GeMoSi₃V [Cm], +3% biaxial strain parallel to (100) | optB88-vdW | density of states N(E) averaged over approximately EF ± 0.2 eV: 0.384 states/eV per atom